crystal & symmetry & case & theory & remark & result \\
\hline
RuZr2N3 & No. 164 & - & LAK & - & DOS within ~0.2 eV of EF 0.356 states/eV per atom \\
BaTiTe2H2 & No. 25 & under biaxial strain of +1.5% in the (100) plane & HSE03 & - & calculated minimum direct band gap 0.409 eV \\
MgCu2-type SrAl2 & No. 227 & - & r2SCAN & - & volume 24 Å3/atom \\
FePdAs2Se2 & No. 4 & under 2.5 GPa pressure & r2SCAN & - & calculated band gap Eg 0.5 eV \\
NaCr8O13 & No. 148 & - & PBE+U & - & lattice constant a 7.815 Å; unit cell dimension c 13.94 Å \\
LiMnCO4 & No. 62 & - & PBE+U & - & highest spin moment of any atom 3.880 Bohr magnetons \\
TiNb2TaC4 & No. 10 & (010) in-plane biaxial strain of +1.6%, no out-of-plane cell relaxation & optB86b-vdW & - & calculated band gap Eg 0.0 eV \\
Ag & No. 166 & under uniaxial strain of -1.5% in the [1-100] direction & PBEsol & doubtful & E_strain 1.523 meV/atom \\
AlB7N8 & No. 44 & - & GFN1-xTB (tight binding) & doubtful: it relaxed to a cell whose proportions differ from the given one's by over 8% & calculated band gap Eg 0.2 eV \\
WNb2SnS8 & No. 12 & - & PET-OMAD-S (machine-learned potential) & without LO-TO splitting & ω_max(Γ) 368 cm⁻¹ \\
LiMgPdHg & No. 216 & - & PBE & - & heat of formation -0.5 eV per atom \\
RbPbI2Br & No. 123 & under 1 GPa pressure & rVV10 & - & electron band mass 0.16 mₑ \\
Sn5SiGe6 & No. 156 & (11-20) in-plane biaxial strain of +3%, no out-of-plane cell relaxation & PET-OMat-S (machine-learned potential) & - & E_strain 17.06 meV/atom; average in-plane stress (tensile positive) 2.959 GPa \\
Fe2CoPd3Ni2 & No. 47 & under biaxial strain of -1.5% in the (100) plane & MACE-MPA-0 (machine-learned potential) & - & E_strain 4.062 meV/atom; average in-plane stress (tensile positive) -3.496 GPa \\
TiWO5 & Amm2 & +1.2% biaxial strain in the (010) plane & PBEsol+U & - & volume 13 Å3/atom \\
GaTe & - & sheet, +4% uniaxial strain in its plane, at right angles to a shortest lattice vector & HSE06@PBE & - & electron affinity 3.2 eV \\
PtIr3GeSi3 & No. 6 & under uniaxial strain of +1.6% in the [010] direction & WC & - & DOS within ~0.2 eV of EF 0.292 states/eV per atom \\
SiO2 & No. 181 & uniaxial [1-100] strain of +1.5%, laterally clamped & PET-OMAD-S (machine-learned potential) & - & E_strain 1.856 meV/atom; stress along the uniaxial loading direction (positive for tension) 2.855 GPa \\
LaSiGeTaO8 & No. 119 & - & r2SCAN & doubtful & directionally averaged hole effective mass (harmonic mean) 1.044 mₑ \\
Sn3SiGe2 & Imm2 & +1% biaxial strain in the (001) plane & PBE & - & E_strain 1.423 meV/atom; average in-plane stress (tensile positive) 0.771 GPa \\
WAg & No. 221 & under 8 GPa pressure & PBE & - & DOS within ~0.2 eV of EF 1.224 states/eV per atom; avg. Fermi velocity vF 3.872 10⁵ m/s \\
La2Ag4PbGa & No. 166 & sheared by +5.4% between the [1-100] and [0001] axes & LDA & - & DOS within ~0.2 eV of EF 0.306 states/eV per atom; E_strain 1.597 meV/atom; shear stress 0.683 GPa \\
Fe2Mn3 & No. 139 & - & PBE & not the ground state & calculated band gap Eg 0.0 eV \\
Zn3PBi & Pmm2 & +2.4% biaxial strain in the (001) plane, other dimensions held & MACE-MPA-0 (machine-learned potential) & - & E_strain 7.520 meV/atom; average in-plane stress (tensile positive) 2.054 GPa \\